Calculated properties

Within B3LYP-D4/C-PCM with no outer waters, Zn(HSO4)(H2O)5⁺ (aq) (octahedral, singlet, ligand bound by 1 sulfuryl O, protonated at sulfuryl O; ligand, in any protonation state: sulfate) is found to have a bond length from Zn to the ligand's sulfuryl O of 2.124 Å, a shortest Zn–OH2 bond length of 2.104 Å and a largest Zn–O_w bond distance of 2.206 Å.